crystal, symmetry, method, result, observed
P2 Pa1 Pd1, I4/mmm, DFT-r2SCAN, average net Bader charge per Pa atom 1.89 e; average net Bader charge per Pd atom -0.24 e; average net Bader charge per P atom -0.82 e, -
Cs1 F6 Rh1 Zn1, Imma, DFT-r2SCAN, formation energy -2.42 eV/atom, -
Co5 Sc1 Zn7, Imm2, DFT-r2SCAN, Fermi-level DOS projected onto Sc 3d orbitals (per eV per Sc atom) 0.70; Fermi-level DOS projected onto Co 3d orbitals (per eV per Co atom) 0.45; Fermi-level DOS projected onto Zn 3d orbitals (per eV per Zn atom) 0.008, -
As1 Au1 Zr4, P4/mcc, DFT-r2SCAN, stiffness matrix element C11 197 GPa; stiffness matrix element C12 96.8 GPa; stiffness matrix element C13 95.5 GPa; stiffness matrix element C33 189 GPa; stiffness matrix element C44 78.6 GPa; stiffness matrix element C66 48.0 GPa, -
B12 Eu1 H12, P31c, DFT-HSE06, calculated band-gap energy 4.66 eV, -
VW3P8, Cm, DFT-r2SCAN, average atomic basin volume of vanadium from Bader analysis 8.8 Å3; average atomic basin volume of tungsten from Bader analysis 13.1 Å3; average atomic basin volume of phosphorus from Bader analysis 15.7 Å3, -
CaLa2IrO6, P21/c, DFT-r2SCAN, calculated band-gap energy 0.28 eV, -
La8RuZn2, C2/m, DFT-r2SCAN, average atomic basin volume of lanthanum from Bader analysis 30.5 Å3; average atomic basin volume of ruthenium from Bader analysis 32.5 Å3; average atomic basin volume of zinc from Bader analysis 31.8 Å3, -
S1 Se2 Y4 Zn1, P2/m, DFT-r2SCAN, worst-axis resistivity scaling figure of merit ρ0 × λ 37.8 ×10⁻¹⁶ Ω m², -
Cl6 Mo1 Na2, R-3, DFT-HSE06, calculated band-gap energy 1.41 eV, -
In3 Mg3 Pd2 Rh1, P-62m, DFT-r2SCAN, ħω_p 5.08 eV; root-mean-square Fermi velocity 6.84 ×10⁵ m/s; resistivity–mean free path product (ρλ) 14.1 ×10⁻¹⁶ Ω m²; minimum plasma frequency 4.64 eV; maximum plasma frequency 5.28 eV; ρ × λ (best axis) 13.7 ×10⁻¹⁶ Ω m², -
molybdenum oxytrichloride (MoOCl3), P21/c, r²SCAN+U+rVV10, E_above_hull 27 meV/atom; crystallographic density Dx 3.17 g/cm³, "density 3.151 g/cm³ (monoclinic, single crystal, X-ray density, X-ray diffraction)"
Gd1 Rb1 Se4, P4/nbm, r²SCAN+rVV10, magnetic moment 0.00 Bohr magnetons per atom, -
F1 Fe1 Na2 O4 P1, Pbcn, r²SCAN+U shifted to the HSE06 gap, "n (E ∥ a, λ = 589 nm) 1.61; n (E ∥ b, λ = 589 nm) 1.60; refractive index at 589 nm for light polarized along c 1.61", -
B4 Ce1 Co4, P42/nmc, DFT-r2SCAN, "real permittivity ε′ at 633 nm 1.9; optical dielectric constant (imaginary part, 633 nm) 27", -
Ca2CrNbO6, P21/c, r²SCAN+U, Pugh's ductility index (B/G) 1.76; longitudinal sound velocity 8.31 km s⁻¹; shear wave velocity 4.72 km s⁻¹; average elastic wave velocity vm 5.25 km s⁻¹; Debye temperature (ΘD) 693 K; amorphous limit of the lattice thermal conductivity 1.9 W/(m·K), -